Calculated properties

Formula & Symmetry & Theory & Remark & Result & lab value \\
\hline
Mn2O(AsO4) & C2/c & r2SCAN & - & spin polarisation of a current along its best direction 0.00 %; largest altermagnetic splitting 0.00 eV; mean altermagnetic splitting 0.000 eV; lead of the best altermagnetic order over the best other 0.0 meV per magnetic atom & - \\
ThCuAsSe & P-3m1 & HSE06 & - & computed least direct gap 1.90 eV; computed band gap with spin-orbit coupling 1.28 eV & - \\
triclinic WHfO₄ & #2 & r2SCAN+U & - & energy of formation -2.80 eV per atom & - \\
tetragonal cesium metaborate & #140 & r2SCAN & - & density 3.51 g/cm³; energy above competing phases 147 meV/atom; cohesive energy 5.42 eV/atom & CsBO2 (cubic): density 3.7 g/cm³ (approximate) \\
monoclinic WZnLuLiO₆ & #4 & r2SCANh & - & energy of formation -2.63 eV per atom & - \\
Tl2Ge2S5 & C2/c & HSE06 & - & computed band gap 2.93 eV & Tl2Ge2S5 (phase not stated): band gap 2.6 eV \\
Sr2ZnGeS5 & P4/nmm & r2SCAN & - & net moment 0.00 μB per atom & - \\
orthorhombic TcSiO₄ & #65 & r2SCAN & - & energy of formation -2.22 eV per atom & - \\
triclinic KSiNH₄F₁₄ & #1 & derived from DFT (r2SCAN) & - & band gap of the r2SCAN run from which G0W0 starts 4.71 eV & - \\
orthorhombic Al₄ZnFeMn₉B₁₀ & #38 & PBEsol & - & shear modulus 159 GPa; Young's modulus 391 GPa & - \\
perovskite gadolinium scandate & - & r2SCAN & not an altermagnet & spin polarisation of a current along its best direction 0.00 %; largest altermagnetic splitting 0.00 eV; mean altermagnetic splitting 0.000 eV & - \\
VSb2O4 & P42/mbc & r2SCAN & - & density 5.79 g/cm³; energy above competing phases 107 meV/atom; cohesive energy 4.72 eV/atom; states at Fermi level 0.12 per eV per atom & - \\
triclinic Rh₁₃La₈C₆ & #1 & PET-OMat, harmonic, on a structure that the potential relaxed and DFT didn't & - & lowest optical phonon at Γ (negative if imaginary) by a learned potential 34 cm⁻¹; highest phonon at Γ without the LO shift by a learned potential 1375 cm⁻¹; lowest phonon among the waves that double the cell (negative if imaginary) by a learned potential 18 cm⁻¹; most imaginary phonon (negative, or 0 if there is none) by a learned potential 0 cm⁻¹; top of the phonon spectrum by a learned potential 1379 cm⁻¹; mean phonon frequency by a learned potential 211 cm⁻¹ & - \\
ScCo2 & Fd-3m & r2SCAN & - & largest atomic moment 1.53 μB; magnetisation 0.60 T; size of the spin polarisation at Fermi level 61 %; lead of parallel spins over the best other order 72 meV per magnetic atom & - \\
monoclinic VTaZrO₇ & #11 & r2SCAN+rVV10 & - & energy of formation -3.07 eV per atom & - \\
tetragonal HgBeGe₂As₄ & #121 & r2SCAN & - & net moment 0.00 μB per atom & - \\